DFT results

Formula	Space group	Case	Functional	Remark	Result
ZnNaCO$_3$F	P$\bar{6}$m2	under 2 GPa	r2SCAN meta-GGA	-	effective mass of electrons 0.45 m_e
Re$_2$W$_2$SSe$_7$	P3m1	-	rev-vdW-DF2	-	DOS within ~0.4 eV of E$_F$ 0.541 states/eV per atom
PbAuNd	P$\bar{3}$m1	-	WC	doubtful: it includes the strain energy of another functional's geometry	relative energy vs. the P63mc polymorph 89.68 meV per atom
AlNb$_6$As	Pm$\bar{3}$	-	PET-MAD-S 1.6 (machine-learned potential)	-	lowest zone-centre optic mode frequency (negative when imaginary) 106.9 cm⁻¹
MoTiWS$_6$	-	isolated sheet, uniaxial strain ε$_{yy}$ = +0.5%, y in-plane and ⊥ shortest lattice vector	GGA-PBE	-	a-axis length 3.222 Å; b-axis length 16.95 Å; average nearest-neighbour interatomic distance 2.408 Å; geometric thickness (center to center of the outermost atoms) 3.193 Å; shortest S nearest-neighbour distance 2.389 Å; longest S–neighbour distance in the first coordination sphere 2.512 Å
CsGeI2Br	Pmmm	+2% biaxial strain in the (001) plane, other dimensions held	r2SCAN meta-GGA	without LO-TO splitting	ω$_{max}$(Γ) 132 cm⁻¹
Al$_2$GaAs$_3$	Imm2	under 1.5 GPa	PET-OMAD-S+D3(BJ) (machine-learned potential)	-	average volume per atom 21.7 Å3/atom
ZnMnSb$_2$O$_7$	C2	-	GGA-PBE	without LO-TO splitting	ω$_{max}$(Γ) 833 cm⁻¹